Simulation summary

HSE06@PBE gives the (001) face of orthorhombic germanium (Cmcm) (6.6 Å film, hydrogen-capped) an ionization potential of 4.64 eV.